crystal  symmetry  case  functional  remark  lowest optical phonon frequency at Γ (imaginary shown as negative) [cm^-1]
CdZn4O5  R3m  +3% biaxial strain in the (0001) plane  MACE-MPA-0 (machine-learned potential)  -  42.76
β-magnesium silver antimonide  P4/nmm, #129  -  hybrid DFT (HSE06)  -  46.37
FeB-type manganese monoboride  -  ε_biax = -2% in the (100) plane  DFT (r2SCAN)  -  257.9
Pt4NbV3 intermetallic  I4/mmm, #139  constrained to the Co4NbV3 lattice  DFT (r2SCAN)  -  123.6
gold rhodium oxide (AuRhO2)  P63/mmc, #194  -  DFT (LDA)  -  43.13
palladium lead fluoride (PdPbF6)  R-3, #148  +2% biaxial (0001) strain at constant perpendicular cell length  hybrid DFT (HSE06)  doubtful: it relaxed to a cell whose proportions differ from the given one's by over 8%  47.46
Sc3Ni2Cd  P4/mmm  -  SevenNet-l3i5 (machine-learned potential)  -  55.25
aluminum vanadium oxide (AlV3O6)  R3, #146  -  DFT (PBEsol)  not the ground state  170.7